Calculated properties

When La3Co2Sn4 (C2/m) is calculated with r2SCAN meta-GGA, the distance between the nearest cobalt and tin atoms is 2.61 Å, the distance between the nearest lanthanum and cobalt atoms is 3.13 Å and the distance between the nearest lanthanum and tin atoms is 3.30 Å.
We ran r2SCAN meta-GGA on TaNb14Pd (Cmmm) and found that its unsigned quadrupole coupling constant (QCC) of Pd is 50.8 MHz and its highest Pd NQR frequency is 15.0 MHz.
When MgHgS2 (No. 156) is calculated with r2SCAN meta-GGA, the mean Bader charge on magnesium atoms is 1.68 e, the mean Bader charge on mercury atoms is 0.60 e and the mean Bader charge on sulfur atoms is -1.14 e.
When FeV2O6 (P-1) is calculated with r2SCAN+U, the energy above the convex hull is 26 meV per atom and the mass per unit volume is 4.16 g cm⁻³.
We ran r2SCAN+rVV10 shifted to the HSE06 gap on AuSe4S2Br2 (No. 2) and found that its principal refractive index at 589 nm (axis close to the bc-plane normal) is 2.72, its refractive index for 589 nm light polarised at an angle of 34° to the b-axis is 3.20 and its refractive index at 589 nm at 12° to the c axis is 3.58.
We ran r2SCAN meta-GGA on Y4SnGeN2 (No. 187) and found that its yttrium 4d occupation number per atom is 1.8, its barycentre of the filled part of the Y 4d band referenced to the Fermi energy is -2.66 eV, its tin 5s occupation number per atom is 1.5, its barycentre of the filled part of the Sn 5s band referenced to the Fermi energy is -7.27 eV, its tin 5p occupation number per atom is 2.8 and its barycentre of the filled part of the Sn 5p band referenced to the Fermi energy is -2.27 eV.
When TmIn3 (No. 221) is calculated with r2SCAN meta-GGA, the imaginary dielectric function ε_2 (interband only) at 0.5 eV is 69, the imaginary dielectric function ε_2 (interband only) at 0.75 eV is 26, the imaginary dielectric function ε_2 (interband only) at 1 eV is 37, the imaginary dielectric function ε_2 (interband only) at 1.25 eV is 42, the imaginary dielectric function ε_2 (interband only) at 1.5 eV is 38 and the imaginary dielectric function ε_2 (interband only) at 2 eV is 31.
We ran r2SCAN meta-GGA on Ba2NbOS3 (No. 71) and found that its logarithmic derivative of the magnetic moment with respect to volume is 2.98 and its bulk modulus is 72.2 GPa.
When Bi2AlSe2BrCl4 (No. 2) is calculated with r2SCAN+rVV10, the shear modulus of elasticity is 13.2 GPa, the elastic modulus is 33.4 GPa, the Poisson's ratio (μ) is 0.27, the mass per unit volume is 4.94 g cm⁻³, the bulk modulus is 23.0 GPa and the elastic anisotropy (universal index) is 1.2.
We ran r2SCAN+rVV10 on LaSc2Te4 (Cmcm) and found that its plasma energy is 1.91 eV, its square root of the mean-square Fermi velocity is 2.97 ×10⁵ m/s, its ρλ is 44.6 ×10⁻¹⁶ Ω m², its ω_p,min is 1.36 eV, its ħω_p (max) is 2.64 eV and its resistivity × MFP along the best axis is 26.4 ×10⁻¹⁶ Ω m².
When Fe2CoPtN (No. 123) is calculated with r2SCAN meta-GGA, the Fermi-level DOS projected onto Fe 3d orbitals (per eV per Fe atom) is 0.74, the Fermi-level DOS projected onto Co 3d orbitals (per eV per Co atom) is 0.67, the Fermi-level DOS projected onto Pt 5d orbitals (per eV per Pt atom) is 0.22 and the Fermi-level DOS projected onto N 2p orbitals (per eV per N atom) is 0.16.
We ran r2SCAN meta-GGA on YCuGa2 (No. 63) and found that its yttrium 4d occupation number per atom is 2.0, its barycentre of the filled part of the Y 4d band referenced to the Fermi energy is -2.22 eV, its copper 3d occupation number per atom is 9.7, its barycentre of the filled part of the Cu 3d band referenced to the Fermi energy is -3.54 eV, its gallium 4s occupation number per atom is 1.1 and its barycentre of the filled part of the Ga 4s band referenced to the Fermi energy is -6.73 eV.
We ran r2SCAN+rVV10 on BeGeSb2 (I-42d) and found that its unsigned quadrupole coupling constant (QCC) of Ge is 1.28 MHz, its highest Ge NQR frequency is 0.213 MHz, its electric field gradient V_zz at Sb is -32.7 ×10²¹ V/m², its quadrupole asymmetry parameter for antimony is 0.62, its unsigned quadrupole coupling constant (QCC) of Sb is 430 MHz and its highest Sb NQR frequency is 121 MHz.
We ran HSE06 hybrid DFT on Ba2BePuS5 (No. 36) and found that its calculated min. direct gap is 1.67 eV.
We ran r2SCAN+rVV10 on BaHfAs2 (P63/mmc) and found that its V/N is 26 Å³ per atom.
We ran r2SCAN+U+rVV10 shifted to the HSE06 gap on kambaldaite (NaNi4(CO3)3(OH)3·3H2O) and found that its static index of refraction (electronic only) is 1.67, its electronic dielectric constant is 2.79, its 589 nm refractive index is 1.69, its zero-frequency electronic birefringence Δn(0) is 0.030, its 589 nm birefringence is 0.033 and its Abbe number V_d is 50. When it is measured, the refractive index is 1.69 (kambaldaite, at 589 nm, along c).